| Formula | Symmetry | Theory | Remark | Result | expt. |
|---|---|---|---|---|---|
| Lu2Ni2Al | Immm | DFT-r2SCAN | - | charge-current spin polarization Pj (majority spin positive) 0.0 %; lowest intraband plasma frequency over all polarization directions 2.82 eV; ħω_p (largest principal component) 5.59 eV; bulk resistivity times mean free path, ρ0λ 13.9 10⁻¹⁶ Ω m²; best-axis ρλ product 9.3 10⁻¹⁶ Ω m²; ρ0λ along the worst transport axis 27.3 10⁻¹⁶ Ω m² | - |
| CdGaAlTe4 | I-4 | r²SCAN+rVV10 | - | mh* along the heaviest direction 0.63 mₑ; energy separation to the next band at the valence band maximum 0.00 eV; minimum interband spacing to the next-higher band over near-edge electron states 0.89 eV; closest approach in energy of the top valence band to the next lower band around the VBM 0.00 eV; energy separation between the CBM and the opposite-spin conduction band edge 0.00 eV; splitting between the spin-up and spin-down valence band maxima 0.00 eV | - |
| Ca3PN | R-3c | DFT-r2SCAN | without LO-TO splitting | highest-frequency Γ mode without LO–TO splitting 466 cm⁻¹ | - |
| KH₂Cl₃ | Imm2 | r²SCAN+rVV10 | - | heat of formation -1.2 eV atom⁻¹ | - |
| barium iron niobate | P4/mmm | DFT-r2SCAN | - | energy separation to the next band at the valence band maximum 0.55 eV; minimum interband spacing to the next-higher band over near-edge electron states 0.22 eV; closest approach in energy of the top valence band to the next lower band around the VBM 0.46 eV | - |
| PtBa₃Te₂ | Immm | r²SCAN+rVV10 | - | volume 39 Å³/atom | - |
| HgZnGeS4 | I-4 | DFT-r2SCAN | - | calculated direct band gap 1.75 eV | - |
| Y3Rh2B14 | P2/m | PBEsol, quasi-harmonic to first order | - | mean linear thermal expansivity at room temperature calculated with the PBEsol functional 6.8 ×10⁻⁶ K⁻¹; average αL (PBEsol, 300–1000 K) 8.5 ×10⁻⁶ K⁻¹; average Grüneisen parameter at room temperature (PBEsol) 1.49; (∂P/∂T)_V at room temperature from PBEsol 3.96 MPa/K | - |
| AgScGe | P6₃mc | BEEF-vdW | - | volume 19 Å³/atom | - |
| TlI-type silver chloride | - | DFT-r2SCAN | - | ε∞ 4.86; lowest optical phonon frequency ω_opt(Γ) 26 cm⁻¹; wavenumber of the highest vibrational mode at the Brillouin zone center with TO–LO splitting 197 cm⁻¹; average polar-mode frequency ⟨ω⟩ 48 cm⁻¹ | AgCl (phase not stated): electronic permittivity 3.97 (at 5 K or lower) |
| InNiTiLi | F-43m | DFT-r2SCAN | - | heat of formation -0.4 eV atom⁻¹ | - |
| PaLiN₂ | R-3m | HSE06, on the structure from optB86b-vdW, of the electrons alone | - | refractive index n (HSE06) 2.727; birefringence Δn calculated with HSE06 0.421 | - |